Calculations on Se_Te^{0} in Zn4Se3Te (I-42m) (32-atom cell, chemical potentials of the pure elements) with r2SCAN yield a ΔE_f of -0.60 eV.